Relaxed structures from a DFT study of Cr on Si's site at the Si core of the Frank partial of vacancy type in SiC (P63mc)

They can include metastable forms and reference structures, such as a clean host or a free molecule. Learned potentials proposed many of the starting structures, and made any amorphous part.

The defect in the perfect supercell (C384CrSi383, charge +2), relaxed in r2SCAN:
768
Lattice="15.992 -20.1532 0 15.992 20.1532 0 0 0 12.3107" pbc="T T T"
C 15.996 -18.278 0.006
C 17.769 -15.745 0.001
Si 15.993 -15.114 0.001
C 10.662 -13.227 0
C 15.992 -13.23 0.001
C 21.323 -13.229 0.001
Si 14.215 -12.595 0
Si 19.547 -12.595 0
C 8.885 -10.701 0
C 14.216 -10.703 0
C 19.546 -10.703 0
Si 10.663 -10.078 0
Si 15.992 -10.077 0
Si 21.323 -10.077 0
C 10.661 -8.189 0
C 15.992 -8.19 0
C 21.323 -8.19 0
Si 7.111 -7.56 0
Si 12.44 -7.558 0
Si 17.769 -7.558 0
Si 23.098 -7.559 0
C 7.105 -5.662 0.001
C 12.438 -5.664 0
C 17.769 -5.664 0
C 23.1 -5.664 0
Si 10.663 -5.04 0
Si 15.992 -5.04 0
Si 21.321 -5.04 0
Si 26.647 -5.042 0
C 5.324 -3.152 0.005
C 10.66 -3.151 0.001
C 15.992 -3.151 0
C 21.323 -3.151 0
C 26.653 -3.151 0
Si 8.889 -2.519 0.001
Si 14.216 -2.52 0
Si 19.544 -2.52 0
Si 24.869 -2.519 0
C 8.885 -0.625 0
C 14.216 -0.625 0
C 19.546 -0.625 0
C 24.876 -0.625 0
C 30.201 -0.622 -0.001
Si 10.666 0 0
Si 15.993 -0.002 0
Si 21.321 -0.001 0
Si 26.645 0.003 -0.001
C 5.332 1.888 -0.001
C 10.662 1.888 0
C 15.992 1.887 0
C 21.323 1.887 0
C 26.652 1.888 0
Si 7.115 2.523 0
Si 12.441 2.519 0
Si 17.769 2.517 0
Si 23.097 2.519 0
Si 28.423 2.524 -0.001
C 7.108 4.414 0
C 12.439 4.414 0
C 17.769 4.413 0
C 23.1 4.414 0
C 28.43 4.413 0
Si 5.333 5.039 -0.001
Si 10.663 5.037 0
Si 15.992 5.035 0
Si 21.322 5.036 0
Si 26.65 5.04 0
C 10.662 6.926 0
C 15.992 6.926 0
C 21.323 6.926 0
Si 8.885 7.557 0
Si 14.215 7.553 0
Si 19.546 7.553 0
Si 24.876 7.557 0
C 8.885 9.452 0
C 14.215 9.451 0
C 19.546 9.451 0
Si 10.66 10.073 0
Si 15.992 10.065 0
Si 21.324 10.071 0
C 10.661 11.964 0
C 15.992 11.962 0
C 21.322 11.966 0.001
Si 12.434 12.59 0
C 12.438 14.49 0
Si 15.997 15.067 0.008
C 16.003 17.009 0.015
Si 14.176 17.651 0.008
Si 15.097 -17.632 1.539
C 15.104 -15.745 1.539
Si 13.325 -15.114 1.539
Si 18.658 -15.114 1.539
C 13.328 -13.229 1.539
C 18.657 -13.23 1.539
Si 11.549 -12.596 1.539
Si 16.881 -12.595 1.539
C 11.55 -10.702 1.539
C 16.881 -10.703 1.539
C 22.211 -10.702 1.539
Si 7.998 -10.079 1.539
Si 13.327 -10.077 1.539
Si 18.658 -10.077 1.539
C 7.996 -8.188 1.539
C 13.327 -8.19 1.539
C 18.658 -8.19 1.539
C 23.988 -8.189 1.539
Si 9.775 -7.559 1.539
Si 15.104 -7.558 1.539
Si 20.434 -7.558 1.539
Si 25.762 -7.56 1.539
C 9.771 -5.663 1.539
C 15.103 -5.664 1.539
C 20.435 -5.664 1.539
C 25.765 -5.663 1.539
Si 7.999 -5.041 1.539
Si 13.328 -5.04 1.539
Si 18.657 -5.04 1.539
Si 23.984 -5.041 1.539
C 7.993 -3.151 1.539
C 13.326 -3.151 1.539
C 18.658 -3.151 1.539
C 23.988 -3.151 1.539
C 29.313 -3.153 1.539
C 2.644 -3.143 1.539
Si 6.226 -2.516 1.539
Si 11.552 -2.52 1.539
Si 16.881 -2.52 1.539
Si 22.208 -2.52 1.539
Si 27.522 -2.517 1.539
C 0.889 -0.669 1.539
C 6.22 -0.624 1.539
C 11.55 -0.625 1.539
C 16.881 -0.626 1.539
C 22.211 -0.625 1.539
C 27.541 -0.624 1.539
Si 2.718 0.003 1.539
Si 8.006 0.002 1.539
Si 13.329 -0.001 1.539
Si 18.657 -0.002 1.539
Si 23.983 0 1.539
Si 29.304 0.013 1.539
C 2.66 1.876 1.539
C 7.997 1.888 1.539
C 13.327 1.887 1.539
C 18.657 1.887 1.539
C 23.988 1.888 1.539
C 29.317 1.889 1.539
Si 4.453 2.521 1.539
Si 9.778 2.52 1.539
Si 15.105 2.518 1.539
Si 20.433 2.518 1.539
Si 25.76 2.522 1.539
C 4.44 4.41 1.539
C 9.774 4.414 1.539
C 15.104 4.413 1.539
C 20.434 4.413 1.539
C 25.765 4.414 1.539
Si 7.999 5.039 1.539
Si 13.328 5.035 1.539
Si 18.657 5.035 1.539
Si 23.986 5.038 1.539
C 7.997 6.926 1.539
C 13.327 6.926 1.539
C 18.658 6.926 1.539
C 23.988 6.926 1.539
Si 6.22 7.558 1.539
Si 11.55 7.555 1.539
Si 16.881 7.551 1.539
Si 22.211 7.555 1.539
C 11.55 9.451 1.539
C 16.881 9.45 1.539
C 22.211 9.452 1.539
Si 7.995 10.075 1.539
Si 13.325 10.068 1.539
Si 18.659 10.065 1.539
C 13.325 11.963 1.539
C 18.657 11.962 1.539
Si 15.099 12.575 1.539
Si 20.436 12.585 1.539
C 15.1 14.484 1.539
C 20.43 14.497 1.539
Si 13.315 15.104 1.539
Si 18.649 15.066 1.539
Cr 16.88 17.636 1.539
C 15.996 -18.278 3.073
Si 17.772 -17.632 3.082
C 17.769 -15.745 3.077
Si 15.993 -15.114 3.077
C 10.662 -13.227 3.078
C 15.992 -13.23 3.078
C 21.323 -13.229 3.077
Si 14.215 -12.595 3.078
Si 19.547 -12.595 3.078
C 8.885 -10.701 3.078
C 14.216 -10.703 3.078
C 19.546 -10.703 3.078
Si 10.663 -10.078 3.078
Si 15.992 -10.077 3.078
Si 21.323 -10.077 3.078
C 10.661 -8.189 3.078
C 15.992 -8.19 3.078
C 21.323 -8.19 3.078
Si 7.111 -7.56 3.078
Si 12.44 -7.558 3.078
Si 17.769 -7.558 3.078
Si 23.098 -7.559 3.078
C 7.105 -5.662 3.077
C 12.438 -5.664 3.078
C 17.769 -5.664 3.078
C 23.1 -5.664 3.078
Si 5.335 -5.045 3.082
Si 10.663 -5.04 3.078
Si 15.992 -5.04 3.078
Si 21.321 -5.04 3.078
Si 26.647 -5.042 3.078
C 5.324 -3.152 3.073
C 10.66 -3.151 3.078
C 15.992 -3.151 3.078
C 21.323 -3.151 3.078
C 26.653 -3.151 3.079
Si 3.569 -2.502 3.114
Si 8.889 -2.519 3.078
Si 14.216 -2.52 3.078
Si 19.544 -2.52 3.078
Si 24.869 -2.519 3.078
C 3.559 -0.622 3.084
C 8.885 -0.625 3.078
C 14.216 -0.625 3.078
C 19.546 -0.625 3.078
C 24.876 -0.625 3.078
C 30.201 -0.622 3.079
Si 5.351 0.007 3.081
Si 10.666 0 3.078
Si 15.993 -0.002 3.078
Si 21.321 -0.001 3.078
Si 26.645 0.003 3.079
Si 31.958 0.002 3.121
C 5.332 1.888 3.079
C 10.662 1.888 3.078
C 15.992 1.887 3.078
C 21.323 1.887 3.078
C 26.652 1.888 3.078
Si 7.115 2.523 3.078
Si 12.441 2.519 3.078
Si 17.769 2.517 3.078
Si 23.097 2.519 3.078
Si 28.423 2.525 3.079
C 7.108 4.414 3.078
C 12.439 4.414 3.078
C 17.769 4.413 3.078
C 23.1 4.414 3.078
C 28.43 4.413 3.078
Si 5.333 5.039 3.079
Si 10.663 5.037 3.078
Si 15.992 5.035 3.078
Si 21.322 5.036 3.078
Si 26.65 5.04 3.078
C 10.662 6.926 3.078
C 15.992 6.926 3.078
C 21.323 6.926 3.078
Si 8.885 7.557 3.078
Si 14.215 7.553 3.078
Si 19.546 7.553 3.078
Si 24.876 7.557 3.078
C 8.885 9.452 3.078
C 14.215 9.451 3.078
C 19.546 9.451 3.078
Si 10.66 10.073 3.078
Si 15.992 10.065 3.079
Si 21.324 10.071 3.078
C 10.661 11.964 3.078
C 15.992 11.962 3.078
C 21.322 11.966 3.078
Si 12.434 12.59 3.078
Si 17.771 12.575 3.081
C 12.438 14.49 3.078
C 17.771 14.483 3.082
Si 15.997 15.067 3.07
C 16.003 17.009 3.063
Si 14.176 17.651 3.071
Si 15.098 -17.632 4.623
C 15.105 -15.744 4.615
Si 13.325 -15.113 4.616
Si 18.659 -15.113 4.617
C 13.328 -13.229 4.617
C 18.657 -13.229 4.616
Si 11.549 -12.595 4.617
Si 16.881 -12.595 4.617
C 11.55 -10.702 4.617
C 16.881 -10.703 4.617
C 22.211 -10.702 4.617
Si 7.998 -10.079 4.617
Si 13.327 -10.077 4.617
Si 18.657 -10.077 4.617
C 7.996 -8.189 4.616
C 13.327 -8.19 4.617
C 18.658 -8.19 4.617
C 23.988 -8.189 4.617
Si 9.775 -7.559 4.617
Si 15.104 -7.558 4.617
Si 20.434 -7.558 4.617
Si 25.763 -7.56 4.617
C 9.772 -5.663 4.616
C 15.103 -5.664 4.617
C 20.435 -5.664 4.617
C 25.766 -5.663 4.617
Si 7.999 -5.042 4.617
Si 13.328 -5.04 4.617
Si 18.657 -5.04 4.617
Si 23.985 -5.041 4.617
C 2.668 -3.153 4.622
C 7.994 -3.152 4.614
C 13.326 -3.151 4.617
C 18.658 -3.151 4.617
C 23.989 -3.151 4.617
C 29.327 -3.152 4.614
Si 6.226 -2.517 4.622
Si 11.552 -2.52 4.616
Si 16.88 -2.52 4.617
Si 22.208 -2.52 4.617
Si 27.532 -2.516 4.615
C 0.892 -0.622 4.623
C 6.221 -0.625 4.618
C 11.55 -0.625 4.617
C 16.881 -0.626 4.617
C 22.211 -0.625 4.617
C 27.54 -0.625 4.617
Si 2.673 0.014 4.626
Si 8.005 0.002 4.617
Si 13.329 -0.001 4.617
Si 18.657 -0.002 4.617
Si 23.984 0 4.617
Si 29.305 0.007 4.628
C 2.667 1.89 4.618
C 7.997 1.888 4.617
C 13.327 1.887 4.617
C 18.657 1.887 4.617
C 23.988 1.888 4.617
C 29.318 1.888 4.617
Si 4.449 2.525 4.619
Si 9.777 2.52 4.617
Si 15.105 2.518 4.617
Si 20.433 2.518 4.617
Si 25.76 2.521 4.617
C 4.443 4.413 4.617
C 9.773 4.414 4.617
C 15.104 4.413 4.617
C 20.434 4.413 4.617
C 25.765 4.414 4.617
Si 7.999 5.039 4.617
Si 13.328 5.036 4.617
Si 18.657 5.035 4.617
Si 23.986 5.038 4.617
C 7.996 6.926 4.617
C 13.327 6.926 4.617
C 18.658 6.926 4.617
C 23.988 6.926 4.617
Si 6.22 7.558 4.617
Si 11.55 7.556 4.617
Si 16.881 7.553 4.617
Si 22.211 7.555 4.617
C 11.55 9.453 4.617
C 16.881 9.451 4.617
C 22.211 9.452 4.616
Si 7.996 10.075 4.617
Si 13.326 10.071 4.617
Si 18.659 10.068 4.618
C 13.328 11.967 4.616
C 18.659 11.963 4.618
Si 15.103 12.584 4.617
Si 20.438 12.589 4.618
C 15.106 14.497 4.614
C 20.434 14.49 4.617
Si 13.321 15.109 4.615
Si 18.665 15.104 4.625
Si 16.907 17.651 4.645
Si 15.985 -20.145 6.167
C 15.993 -18.265 6.156
Si 17.771 -17.627 6.158
C 17.77 -15.74 6.156
Si 15.993 -15.113 6.156
C 10.662 -13.227 6.155
C 15.992 -13.229 6.155
C 21.323 -13.227 6.155
Si 14.215 -12.595 6.156
Si 19.547 -12.595 6.155
C 8.885 -10.701 6.155
C 14.215 -10.702 6.155
C 19.546 -10.702 6.155
Si 10.662 -10.078 6.155
Si 15.992 -10.077 6.155
Si 21.323 -10.077 6.155
C 10.661 -8.189 6.155
C 15.992 -8.19 6.155
C 21.323 -8.189 6.155
Si 7.111 -7.561 6.156
Si 12.44 -7.558 6.155
Si 17.769 -7.558 6.155
Si 23.099 -7.559 6.156
C 7.108 -5.664 6.155
C 12.438 -5.664 6.155
C 17.769 -5.664 6.156
C 23.101 -5.664 6.156
Si 5.337 -5.043 6.158
Si 10.663 -5.04 6.155
Si 15.992 -5.04 6.155
Si 21.321 -5.04 6.156
Si 26.651 -5.042 6.155
C 5.332 -3.151 6.156
C 10.66 -3.151 6.155
C 15.992 -3.151 6.156
C 21.324 -3.151 6.156
C 26.658 -3.151 6.155
Si 3.566 -2.516 6.166
Si 8.888 -2.519 6.156
Si 14.216 -2.52 6.155
Si 19.545 -2.52 6.156
Si 24.873 -2.519 6.155
C 3.555 -0.624 6.156
C 8.885 -0.625 6.156
C 14.215 -0.625 6.156
C 19.546 -0.626 6.156
C 24.876 -0.625 6.155
C 30.207 -0.623 6.156
Si 5.338 0.004 6.158
Si 10.666 0 6.156
Si 15.993 -0.002 6.156
Si 21.321 -0.001 6.156
Si 26.646 0.002 6.157
C 5.332 1.888 6.156
C 10.662 1.888 6.156
C 15.992 1.887 6.156
C 21.323 1.887 6.156
C 26.653 1.888 6.155
Si 7.113 2.522 6.156
Si 12.441 2.519 6.156
Si 17.769 2.517 6.156
Si 23.097 2.519 6.156
Si 28.425 2.524 6.157
C 7.108 4.414 6.156
C 12.439 4.414 6.156
C 17.769 4.413 6.156
C 23.1 4.414 6.156
C 28.431 4.414 6.155
Si 5.334 5.041 6.156
Si 10.663 5.037 6.156
Si 15.992 5.035 6.156
Si 21.322 5.036 6.156
Si 26.651 5.04 6.155
C 10.662 6.926 6.155
C 15.992 6.926 6.156
C 21.323 6.926 6.155
Si 8.885 7.557 6.156
Si 14.215 7.554 6.156
Si 19.546 7.553 6.156
Si 24.876 7.557 6.155
C 8.885 9.452 6.155
C 14.216 9.453 6.156
C 19.546 9.451 6.156
Si 10.661 10.074 6.156
Si 15.991 10.07 6.156
Si 21.325 10.072 6.156
C 10.663 11.965 6.155
C 15.992 11.967 6.155
C 21.323 11.964 6.156
Si 12.436 12.592 6.156
Si 17.77 12.588 6.157
C 12.442 14.492 6.155
C 17.77 14.49 6.156
Si 15.996 15.108 6.158
C 15.992 17.001 6.151
Si 14.212 17.638 6.158
Si 15.099 -17.627 7.694
C 15.104 -15.74 7.694
Si 13.325 -15.112 7.694
Si 18.66 -15.111 7.694
C 13.327 -13.227 7.694
C 18.658 -13.228 7.694
Si 11.549 -12.595 7.694
Si 16.881 -12.595 7.694
C 11.55 -10.702 7.694
C 16.88 -10.703 7.694
C 22.212 -10.701 7.694
Si 7.998 -10.079 7.694
Si 13.327 -10.077 7.694
Si 18.657 -10.077 7.694
C 7.996 -8.189 7.694
C 13.327 -8.19 7.694
C 18.658 -8.19 7.694
C 23.989 -8.189 7.694
Si 9.775 -7.559 7.694
Si 15.104 -7.558 7.694
Si 20.434 -7.558 7.694
Si 25.764 -7.56 7.694
C 9.773 -5.664 7.694
C 15.103 -5.664 7.694
C 20.435 -5.664 7.694
C 25.768 -5.663 7.694
Si 8 -5.041 7.694
Si 13.328 -5.04 7.694
Si 18.657 -5.04 7.694
Si 23.986 -5.041 7.694
C 2.666 -3.151 7.694
C 7.997 -3.151 7.694
C 13.326 -3.151 7.694
C 18.658 -3.152 7.694
C 23.991 -3.151 7.694
C 29.323 -3.15 7.694
Si 6.228 -2.518 7.694
Si 11.551 -2.52 7.694
Si 16.88 -2.52 7.694
Si 22.21 -2.52 7.694
Si 27.539 -2.518 7.694
C 0.891 -0.625 7.694
C 6.22 -0.625 7.694
C 11.55 -0.625 7.694
C 16.881 -0.626 7.694
C 22.212 -0.625 7.694
C 27.542 -0.625 7.694
Si 2.67 0.007 7.694
Si 8.002 0.002 7.694
Si 13.329 -0.001 7.694
Si 18.657 -0.002 7.694
Si 23.984 0 7.694
Si 29.311 0.005 7.694
C 2.667 1.889 7.694
C 7.997 1.888 7.694
C 13.327 1.887 7.694
C 18.657 1.887 7.694
C 23.988 1.888 7.694
C 29.319 1.888 7.694
Si 4.447 2.524 7.694
Si 9.777 2.52 7.694
Si 15.105 2.518 7.694
Si 20.433 2.518 7.694
Si 25.761 2.521 7.694
C 4.443 4.414 7.694
C 9.774 4.414 7.694
C 15.104 4.413 7.694
C 20.434 4.414 7.694
C 25.765 4.414 7.694
Si 7.999 5.039 7.694
Si 13.328 5.036 7.694
Si 18.657 5.035 7.694
Si 23.986 5.038 7.694
C 7.997 6.926 7.694
C 13.327 6.926 7.694
C 18.657 6.926 7.694
C 23.988 6.926 7.694
Si 6.22 7.558 7.694
Si 11.55 7.556 7.694
Si 16.881 7.554 7.694
Si 22.212 7.555 7.694
C 11.55 9.453 7.694
C 16.881 9.453 7.694
C 22.212 9.452 7.694
Si 7.996 10.075 7.694
Si 13.326 10.072 7.694
Si 18.659 10.07 7.694
C 13.328 11.966 7.694
C 18.658 11.964 7.694
Si 15.102 12.591 7.694
Si 20.437 12.591 7.694
C 15.105 14.492 7.694
C 20.435 14.49 7.694
Si 13.325 15.112 7.694
Si 18.663 15.108 7.694
Si 16.89 17.639 7.694
Si 15.985 -20.145 9.222
C 15.993 -18.265 9.233
Si 17.771 -17.627 9.23
C 17.77 -15.74 9.233
Si 15.993 -15.113 9.233
C 10.662 -13.227 9.233
C 15.992 -13.229 9.234
C 21.323 -13.227 9.233
Si 14.215 -12.595 9.233
Si 19.547 -12.595 9.233
C 8.885 -10.701 9.233
C 14.215 -10.702 9.233
C 19.546 -10.702 9.233
Si 10.662 -10.078 9.233
Si 15.992 -10.077 9.233
Si 21.323 -10.077 9.233
C 10.661 -8.189 9.233
C 15.992 -8.19 9.233
C 21.323 -8.189 9.233
Si 7.111 -7.561 9.233
Si 12.44 -7.558 9.233
Si 17.769 -7.558 9.233
Si 23.099 -7.559 9.233
C 7.108 -5.664 9.233
C 12.438 -5.664 9.233
C 17.769 -5.664 9.233
C 23.101 -5.664 9.233
Si 5.337 -5.043 9.231
Si 10.663 -5.04 9.233
Si 15.992 -5.04 9.233
Si 21.321 -5.04 9.233
Si 26.651 -5.042 9.233
C 5.332 -3.151 9.233
C 10.66 -3.151 9.234
C 15.992 -3.152 9.233
C 21.324 -3.151 9.233
C 26.658 -3.151 9.234
Si 3.566 -2.516 9.223
Si 8.888 -2.519 9.233
Si 14.216 -2.52 9.233
Si 19.545 -2.52 9.233
Si 24.873 -2.519 9.234
C 3.555 -0.624 9.233
C 8.885 -0.625 9.233
C 14.215 -0.625 9.233
C 19.546 -0.626 9.233
C 24.876 -0.625 9.233
C 30.207 -0.623 9.233
Si 5.338 0.004 9.231
Si 10.666 0 9.233
Si 15.993 -0.002 9.233
Si 21.321 -0.001 9.233
Si 26.646 0.002 9.231
C 5.332 1.888 9.233
C 10.662 1.888 9.233
C 15.992 1.887 9.233
C 21.323 1.887 9.233
C 26.653 1.888 9.233
Si 7.113 2.522 9.233
Si 12.441 2.519 9.233
Si 17.769 2.517 9.233
Si 23.097 2.519 9.233
Si 28.424 2.524 9.231
C 7.108 4.414 9.233
C 12.439 4.414 9.233
C 17.769 4.413 9.233
C 23.1 4.414 9.233
C 28.431 4.414 9.233
Si 5.334 5.041 9.232
Si 10.663 5.037 9.233
Si 15.992 5.035 9.233
Si 21.322 5.036 9.233
Si 26.651 5.04 9.233
C 10.662 6.926 9.233
C 15.992 6.926 9.233
C 21.323 6.926 9.233
Si 8.885 7.557 9.233
Si 14.215 7.554 9.233
Si 19.546 7.553 9.233
Si 24.876 7.557 9.233
C 8.885 9.452 9.233
C 14.216 9.453 9.233
C 19.546 9.451 9.233
Si 10.661 10.074 9.233
Si 15.991 10.07 9.233
Si 21.325 10.072 9.233
C 10.663 11.965 9.233
C 15.992 11.967 9.233
C 21.323 11.964 9.233
Si 12.436 12.592 9.232
Si 17.77 12.588 9.232
C 12.442 14.492 9.234
C 17.77 14.49 9.233
Si 15.996 15.108 9.23
C 15.992 17.001 9.237
Si 14.212 17.638 9.231
Si 16.907 17.651 10.743
Si 15.098 -17.632 10.766
C 15.105 -15.744 10.774
Si 13.325 -15.113 10.772
Si 18.659 -15.113 10.771
C 13.328 -13.229 10.772
C 18.657 -13.229 10.773
Si 11.549 -12.595 10.772
Si 16.881 -12.595 10.772
C 11.55 -10.702 10.772
C 16.881 -10.703 10.772
C 22.211 -10.702 10.772
Si 7.998 -10.079 10.772
Si 13.327 -10.077 10.772
Si 18.657 -10.077 10.772
C 7.996 -8.189 10.772
C 13.327 -8.19 10.772
C 18.658 -8.19 10.772
C 23.988 -8.189 10.772
Si 9.775 -7.559 10.772
Si 15.104 -7.558 10.772
Si 20.434 -7.558 10.772
Si 25.763 -7.56 10.772
C 9.772 -5.663 10.773
C 15.103 -5.664 10.772
C 20.435 -5.664 10.772
C 25.766 -5.663 10.772
Si 7.999 -5.042 10.772
Si 13.328 -5.04 10.772
Si 18.657 -5.04 10.772
Si 23.985 -5.041 10.772
C 2.668 -3.153 10.767
C 7.994 -3.152 10.774
C 13.326 -3.151 10.772
C 18.658 -3.151 10.772
C 23.989 -3.151 10.771
C 29.327 -3.152 10.775
Si 6.226 -2.517 10.766
Si 11.552 -2.52 10.772
Si 16.88 -2.52 10.772
Si 22.208 -2.52 10.772
Si 27.532 -2.516 10.773
C 0.892 -0.622 10.766
C 6.221 -0.625 10.77
C 11.55 -0.625 10.772
C 16.881 -0.626 10.772
C 22.211 -0.625 10.772
C 27.54 -0.625 10.772
Si 2.673 0.014 10.762
Si 8.005 0.002 10.771
Si 13.329 -0.001 10.772
Si 18.657 -0.002 10.772
Si 23.984 0 10.772
Si 29.305 0.007 10.761
C 2.667 1.89 10.771
C 7.997 1.888 10.772
C 13.327 1.887 10.772
C 18.657 1.887 10.772
C 23.988 1.888 10.772
C 29.318 1.888 10.772
Si 4.449 2.525 10.77
Si 9.777 2.52 10.772
Si 15.105 2.518 10.772
Si 20.433 2.518 10.772
Si 25.76 2.521 10.771
C 4.443 4.413 10.772
C 9.773 4.414 10.772
C 15.104 4.413 10.772
C 20.434 4.413 10.772
C 25.765 4.414 10.772
Si 7.999 5.039 10.771
Si 13.328 5.036 10.772
Si 18.657 5.035 10.772
Si 23.986 5.038 10.772
C 7.996 6.926 10.772
C 13.327 6.926 10.772
C 18.658 6.926 10.772
C 23.988 6.926 10.772
Si 6.22 7.558 10.772
Si 11.55 7.556 10.772
Si 16.881 7.553 10.772
Si 22.211 7.555 10.772
C 11.55 9.453 10.772
C 16.881 9.451 10.771
C 22.211 9.452 10.772
Si 7.996 10.075 10.772
Si 13.326 10.071 10.772
Si 18.659 10.068 10.771
C 13.328 11.967 10.772
C 18.659 11.963 10.771
Si 15.103 12.584 10.772
Si 20.438 12.589 10.77
C 15.106 14.497 10.774
C 20.434 14.49 10.771
Si 13.321 15.109 10.773
Si 18.665 15.104 10.764
Si 17.772 -17.632 12.307
Si 5.335 -5.045 12.307
Si 3.569 -2.502 12.275
C 3.558 -0.622 12.305
Si 5.35 0.007 12.308
Si 31.958 0.002 12.268
Si 17.771 12.575 12.308
C 17.771 14.483 12.307
